{"formula": "Li3As", "sg": "P63/mmc", "xc": "GGA-PBEsol", "density [g/cm³]": 2.533, "mean distance to the nearest neighbour [Å]": 2.527, "lattice constant a [Å]": 4.330, "lattice constant c [Å]": 7.730, "mean distance from As to its 11 nearest neighbours [Å]": 2.684, "experimental value": "density = 2.42 g/cm³ (Na3As type), a = 4.39, c = 7.81 Å (Na3As type)"}
{"formula": "tetragonal In₆Rh", "sg": "P4/mmm, no. 123", "xc": "SevenNet-0 (machine-learned potential)", "remark": "doubtful: it relaxed to a cell whose proportions differ from the given one's by over 8%", "energy of formation [eV per atom]": -0.15}
{"formula": "monoclinic PbThRb₂SeS₃", "sg": "Pm, no. 6", "xc": "GGA-PBEsol", "remark": "without LO-TO splitting", "top optical phonon [cm⁻¹]": 272}
{"formula": "cubic MoTa", "sg": "Fd3̄m, no. 227", "xc": "r²SCAN", "electron-phonon coupling constant λ": 0.447, "electrons' mean free path at 300 K [nm]": 9.901}
{"formula": "orthorhombic CuPtRuTi", "sg": "Pmmm, no. 47", "xc": "r²SCAN", "energy of formation [eV per atom]": -0.53}
{"formula": "Ca2YLuCo4Ge4", "sg": "C2/m", "xc": "r²SCAN", "bulk modulus [GPa]": 87}
{"formula": "half-Heusler IrTaGe", "case": "+2% biaxial strain in the (110) plane", "xc": "r²SCAN", "density [g/cm³]": 13.53, "mean distance to the nearest neighbour [Å]": 2.592, "shortest distance from Ge to its first shell of neighbours [Å]": 2.594, "longest distance from Ge to its first shell of neighbours [Å]": 2.627, "strain normal to the (110) plane [%]": -1.806}
{"formula": "rhombohedral NbBiSr₂O₆", "sg": "R3̄, no. 148", "xc": "GGA-PBEsol", "bulk modulus [GPa]": 129}
{"formula": "ZrTe", "sg": "P4/nmm", "xc": "r2SCAN+D3(BJ)", "lattice constant a [Å]": 3.776, "lattice constant c [Å]": 7.043, "density [g/cm³]": 7.237, "mean distance to the nearest neighbour [Å]": 2.937, "shortest distance from Zr to its first shell of neighbours [Å]": 2.937, "longest distance from Zr to its first shell of neighbours [Å]": 3.228}
{"formula": "trigonal TiHf₂S₄Se₂", "sg": "P3m1, no. 156", "case": "on the lattice of Hf2SnS4Se2", "xc": "r2SCAN+D3(BJ)", "remark": "without LO-TO splitting", "top optical phonon [cm⁻¹]": 321}
{"formula": "hexagonal Sn₅Sr", "sg": "P6/mmm, no. 191", "xc": "GGA-PBEsol", "volume [Å³ per atom]": 27.6}
{"formula": "rhombohedral ZnHg₂Cd₂S₅", "sg": "R3m, no. 160", "case": "+0.75% biaxial strain in the (0001) plane", "xc": "Stillinger-Weber (force field)", "energy relative to the unstrained cell [meV/atom]": 1.118, "mean in-plane stress, positive in tension [GPa]": 0.991}
{"formula": "Sc3S2", "sg": "R-3m", "case": "+2.4% uniaxial strain along [0001]", "xc": "LDA", "volume [Å³ per atom]": 18.5}
{"formula": "monoclinic Ru₂Mg₂O₈ClF", "sg": "Cm, no. 8", "xc": "rev-vdW-DF2", "net moment [μB per atom]": 0.14}
{"formula": "tetragonal AlPt₂MgBa", "sg": "I4̄m2, no. 119", "xc": "TM", "density of states within about 0.2 eV of the Fermi level [states/eV per atom]": 0.463}
{"formula": "orthorhombic PbNa₂Br₄", "sg": "Cmmm, no. 65", "xc": "MACE-MPA-0 (machine-learned potential)", "shear modulus (Hill average) [GPa]": 6.30, "Young's modulus (Hill average) [GPa]": 16.04, "Poisson's ratio (Hill average)": 0.272, "longitudinal speed of sound in a polycrystal [km/s]": 2.236, "transverse speed of sound in a polycrystal [km/s]": 1.251, "elastic Debye temperature [K]": 128.3}
{"formula": "trigonal NaKSiF₆", "sg": "P312, no. 149", "xc": "GGA-PBEsol", "static permittivity": 5.5}
{"formula": "BeZnSe2", "sg": "Cm", "xc": "r²SCAN", "volume [Å³ per atom]": 19.8}
{"formula": "AlN", "sg": "F-43m", "xc": "LDA", "mean electronic relative permittivity": 4.544, "long-wavelength refractive index (mean over directions)": 2.132, "birefringence (extraordinary less ordinary index)": 0.000, "experimental value": "electronic permittivity = 4.2 (zinc blende); AlN (wurtzite, P63mc): refractive index = 2.2 (300 K)"}
{"formula": "MnIrCoGe", "sg": "F-43m", "case": "at 6 GPa", "xc": "r2SCAN-L", "density of states within about 0.2 eV of the Fermi level [states/eV per atom]": 0.257, "mean Fermi velocity [10⁵ m/s]": 6.014, "spin polarisation near the Fermi level [%]": 96.58, "largest spin moment on one atom [μB]": 3.386}
{"formula": "Cd2Zn2SeTe3", "sg": "Pmm2", "xc": "r²SCAN", "volume [Å³ per atom]": 30.2}
{"formula": "ZrNi2P2", "sg": "I4/mmm", "case": "+1% biaxial strain in the (100) plane", "xc": "LDA", "density of states within about 0.2 eV of the Fermi level [states/eV per atom]": 0.415}
{"formula": "Zr2GeTiO8", "sg": "I-4", "xc": "AM05", "volume [Å³ per atom]": 10.5}
{"formula": "Hf2SnSSe5", "sg": "Cm", "xc": "r2SCAN+rVV10", "mean electron mass [electron masses]": 0.43}